EAM (force field) predicts that intermetallic Pt4NiCu5 (C2/m, no. 12) has a modulus of rigidity (Hill average) of 48.31 GPa, a Hill-averaged Young's modulus of 132.9 GPa, an isotropic Poisson ratio (VRH) of 0.376, a polycrystalline P-wave velocity of 3.947 km s⁻¹, an isotropic aggregate VS of 1.762 km s⁻¹ and a Debye temperature from elastic constants of 256.1 K. LDA gives TaS2 (tantalum sulfide) (R-3m, no. 166) a near-Fermi-level density of states (DOS, window half-width ≈ 0.2 eV) of 0.474 states/eV per atom and a mean carrier speed at the Fermi energy of 5.467 10⁵ m/s.